Calculated properties

compound & space group & system & method & remark & hydrogen–zirconium bond distance in the defect center [Å] \\
\hline
monoclinic HfZrO4 & Pc, No. 7 & Ga_Hf–H_i center, polar orthorhombic phase, alternating Hf and Zr (001) layers, charge state -2, C1 symmetry & PBEsol at r2SCAN's lattice & the structure may be metastable in r2SCAN & 1.973 \\